Computed values

Compound & Space group & Functional & Result \\
\hline
tetragonal KCuMnS$_{2}$ & I$\bar{4}$m2 & r2SCAN & net magnetic moment 0.00 μB per atom \\
monoclinic RbAuI$_{3}$ & C2/m & r2SCAN+rVV10 & density 5.54 g/cm³; energy above competing phases -10 meV/atom; cohesive energy 2.55 eV/atom \\
triclinic CaGa$_{2}$SbH$_{2}$ & P1 & r2SCAN & calculated Kane energy of the transition across the least direct gap 7.31 eV; calculated height of the onset of absorption above the band gap 0.30 eV \\
monoclinic aluminum orthotantalate (AlTaO$_{4}$) & P2/c & r2SCAN & net magnetic moment 0.00 μB per atom \\